Computed values

Formula, Space group, Case, Method, Remark, Result
wurtzite GaN, P63mc, "B on Ga's site next to F on N's site, charge +2, atom: F with 3 Ga at 2.08 to 2.13 Å, part of the defect", PBEsol ΔSCF on r2SCAN geometries, "such values missed their lab check, which had only other elements", F 1s BE shift referenced to the fluorine-on-nitrogen defect with charge +2 -0.24 eV
Ru(0001)-(2×2) with 0.25 ML of O in hcp sites, -, "F atom (in CF; bonded to C) of reacted CF2 (split into CF (on Ru) and F (on Ru)), θ = 0.99 nm⁻²", r2SCAN ΔSCF on r2SCAN+rVV10 geometries, not checked against measurements; other products may be lower, "F 1s binding energy shift relative to F bonded to C in gas-phase CF2 (work function of the adsorbate-free surface added) -4.54 eV; F 1s CLS in the initial-state approximation, relative to F bonded to C in gas-phase CF2, after addition of the adsorbate-free slab's work function -0.66 eV; final-state contribution to the F 1s core-level shift relative to F bonded to C in gas-phase CF2, with the work function of the adsorbate-free surface added -3.88 eV"
Si2N2O (disilicon dinitride oxide), No. 36, "pair made of a substitutional fluorine impurity at the oxygen site and an oxygen-on-nitrogen antisite, charge 0, atom: F with 1 Si at 1.64 Å, part of the defect", r2SCAN ΔSCF, "such values missed their lab check, which had only other elements", F 1s BE shift referenced to the fluorine-on-oxygen defect with charge +1 -3.73 eV; initial-state F 1s binding-energy shift with respect to the F_O defect with charge +1 -3.63 eV; final-state screening term in ΔE_B(F 1s) relative to F_O(q = +1) -0.10 eV
adsorbate-free (111) surface of CoSi2 with Si/Co/Si as its top three atomic layers, -, "F atom (bonded to Si of the surface) of reacted hexafluorobutadiene (split into C4F5 (on Co and Si) and F (on Si)), θ = 0.91 nm⁻²", r2SCAN ΔSCF on r2SCAN+rVV10 geometries, not checked against measurements; other products may be lower, "F 1s XPS chemical shift from F in the 1.35 Å F–C bond of gas-phase C4F6 (work function of the adsorbate-free surface added) -3.92 eV; initial-state part of the F 1s shift (relative to F bonded to C in gaseous C4F6, 1.35 Å from its heavy neighbour, after adding the adsorbate-free surface's work function) -1.11 eV; final-state (screening) part of the F 1s shift (relative to F bonded to C in gaseous C4F6, 1.35 Å from its heavy neighbour, after adding the adsorbate-free surface's work function) -2.81 eV"
HfZrO4 (HZO), No. 7, "pair made of a substitutional fluorine impurity at the oxygen site and interstitial hydrogen, polar orthorhombic phase, Hf and Zr in alternate (001) planes, charge 0, on the O site with 2 Zr at 2.04 to 2.16 Å and 1 Hf at 2.13 Å, atom: F with 2 Hf at 2.13 to 2.75 Å, 2 Zr at 2.15 to 2.52 Å and 6 O at 2.47 to 2.71 Å, part of the defect", HSE06 ΔSCF on r2SCAN geometries, "such values missed their lab check, which had only other elements", F 1s BE shift referenced to the fluorine-on-oxygen defect with charge +1 -0.59 eV
clean (10-10)-oriented AlN surface, -, "F atom (bonded to Al of the surface; one of 2 alike) of reacted WF6 (split into F4W (on Al and N) and 2 × F (on Al)), θ = 1.08 nm⁻²", r2SCAN ΔSCF on r2SCAN+rVV10 geometries, not checked against measurements; other products may be lower, F 1s core-level shift with respect to W-bound F in gaseous WF6 -4.68 eV; initial-state contribution to the fluorine 1s chemical shift from fluorine bonded to tungsten in WF6 vapour -4.15 eV; final-state contribution to the F 1s core-level shift relative to F bonded to W in gas-phase WF6 -0.53 eV
bare (0001)-oriented cobalt surface, -, "F atom (bonded to Mo, and to Co of the surface; one of 3 alike) of intact adsorbed MoF6, θ = 1.19 nm⁻²", r2SCAN ΔSCF on r2SCAN+rVV10 geometries, "not checked against measurements; at best metastable, as a reacted form is lower", "F 1s binding energy shift relative to F bonded to Mo in gas-phase MoF6 (work function of the adsorbate-free surface added) -4.17 eV; F 1s CLS in the initial-state approximation, relative to F bonded to Mo in gas-phase MoF6, after addition of the adsorbate-free slab's work function -1.34 eV; final-state contribution to the F 1s core-level shift relative to F bonded to Mo in gas-phase MoF6, with the work function of the adsorbate-free surface added -2.83 eV"
(111) surface of iridium with 25% of its fcc hollows occupied by oxygen in a 2×2 superstructure, -, "F atom (bonded to C; one of 2 alike) of intact adsorbed CF2, θ = 0.98 nm⁻²", PBEsol ΔSCF on r2SCAN+rVV10 geometries, "not checked against measurements; at best metastable, as a reacted form is lower", F 1s binding energy shift relative to F bonded to C in gas-phase CF2 (work function of the adsorbate-free surface added) -2.98 eV
clean (100)-oriented MgO surface, -, "F atom (bonded to Mg of the surface; accepting an H bond from O) of reacted HF (split into F (on Mg) and H (on O)), θ = 0.71 nm⁻²", PBEsol ΔSCF on r2SCAN+rVV10 geometries, not checked against measurements; other products may be lower, F 1s core-level shift with respect to H-bound F in gaseous HF -6.28 eV
a-Si3N4 with 4.3 NH2 sites and 4.3 NH sites per nm² of surface, -, "F atom (bonded to Si of the surface) of reacted hexafluorobutadiene (split into C4F5 (on N) and F (on Si)), θ = 0.86 nm⁻²", r2SCAN ΔSCF on r2SCAN+rVV10 geometries, "not checked against measurements; one small patch, and a learned potential made the glass; the surface is metastable, as it has a lower form; other products may be lower", "ΔBE(F 1s) vs. F bonded to C at 1.31 Å in C4F6(g) -5.09 eV; initial-state part of the F 1s shift (relative to F bonded to C in gaseous C4F6, 1.31 Å from its heavy neighbour) -3.74 eV; final-state (screening) part of the F 1s shift (relative to F bonded to C in gaseous C4F6, 1.31 Å from its heavy neighbour) -1.35 eV"
"hydroxylated α-cristobalite SiO2(101) (single silanols, 4.9 OH/nm²)", -, "F atom (bonded to Nb) of intact adsorbed NbF5, θ = 0.61 nm⁻²", HSE06 ΔSCF on r2SCAN+rVV10 geometries, not checked against measurements, ΔBE(F 1s) vs. F bonded to Nb at 1.84 Å in NbF5(g) -1.05 eV
"OH/H-terminated Si(100)-(2×1) (one of each per dimer, all OH on the same side of the dimer row)", -, "F atom (bonded to Si of the surface; accepting an H bond from O; one of 2 alike) of reacted XeF2 (split into Xe (with no bond to the surface) and 2 × F (on Si)), θ = 0.85 nm⁻²", HSE06 ΔSCF on r2SCAN+rVV10 geometries, not checked against measurements; other products may be lower, F 1s core-level shift with respect to Xe-bound F in gaseous XeF2 -1.28 eV